{"compound": "La3SnO", "space_group": "C2/m", "method": "r2SCAN+rVV10", "electric field gradient (EFG) V_zz at tin nuclei [×10²¹ V/m²]": 6.24, "quadrupole asymmetry parameter for tin": 0.62, "electric field gradient (EFG) V_zz at oxygen nuclei [×10²¹ V/m²]": -0.95, "quadrupole asymmetry parameter for oxygen": 0.79, "O NQCC (absolute value) [MHz]": 0.590, "position of the highest-frequency peak in the oxygen NQR spectrum [MHz]": 0.162}
{"compound": "VBSe3", "space_group": "R-3", "method": "r2SCAN+rVV10", "electric field gradient (EFG) V_zz at vanadium nuclei [×10²¹ V/m²]": 1.61, "quadrupole asymmetry parameter for vanadium": 0.00, "V NQCC (absolute value) [MHz]": 2.02, "position of the highest-frequency peak in the vanadium NQR spectrum [MHz]": 0.433, "electric field gradient (EFG) V_zz at boron nuclei [×10²¹ V/m²]": -1.21, "quadrupole asymmetry parameter for boron": 0.00}
{"compound": "Fr2Cu2TiTe4", "space_group": "C222", "method": "r2SCAN+rVV10", "electric field gradient (EFG) V_zz at tellurium nuclei [×10²¹ V/m²]": 13.7, "quadrupole asymmetry parameter for tellurium": 0.63}
{"compound": "SiTe", "space_group": "Cmc21", "method": "r2SCAN+rVV10", "electric field gradient (EFG) V_zz at silicon nuclei [×10²¹ V/m²]": -3.07, "quadrupole asymmetry parameter for silicon": 0.62, "electric field gradient (EFG) V_zz at tellurium nuclei [×10²¹ V/m²]": -58.2, "quadrupole asymmetry parameter for tellurium": 0.39}
{"compound": "Ca2Al(OH)6Br·2H2O", "space_group": "P-1", "method": "r2SCAN+rVV10", "electric field gradient (EFG) V_zz at calcium nuclei [×10²¹ V/m²]": 0.58, "quadrupole asymmetry parameter for calcium": 0.48, "Ca NQCC (absolute value) [MHz]": 0.577, "position of the highest-frequency peak in the calcium NQR spectrum [MHz]": 0.121, "electric field gradient (EFG) V_zz at aluminum nuclei [×10²¹ V/m²]": 0.14, "quadrupole asymmetry parameter for aluminum": 0.75}
{"compound": "C24H38N4NiO4P2S4", "space_group": "P-1", "method": "r2SCAN+rVV10", "electric field gradient (EFG) V_zz at nickel nuclei [×10²¹ V/m²]": -3.51, "quadrupole asymmetry parameter for nickel": 0.48, "Ni NQCC (absolute value) [MHz]": 13.7, "position of the highest-frequency peak in the nickel NQR spectrum [MHz]": 7.13, "electric field gradient (EFG) V_zz at phosphorus nuclei [×10²¹ V/m²]": -3.34, "quadrupole asymmetry parameter for phosphorus": 0.73}
{"compound": "Sr5SnSe6", "space_group": "C2/m", "method": "r2SCAN+rVV10", "electric field gradient (EFG) V_zz at tin nuclei [×10²¹ V/m²]": 0.024, "quadrupole asymmetry parameter for tin": 0.86}
{"compound": "malayaite (CaSnSiO5)", "method": "r2SCAN meta-GGA", "electric field gradient (EFG) V_zz at calcium nuclei [×10²¹ V/m²]": 6.34, "quadrupole asymmetry parameter for calcium": 0.78, "Ca NQCC (absolute value) [MHz]": 6.25, "position of the highest-frequency peak in the calcium NQR spectrum [MHz]": 1.25, "electric field gradient (EFG) V_zz at tin nuclei [×10²¹ V/m²]": -18.3, "quadrupole asymmetry parameter for tin": 0.12}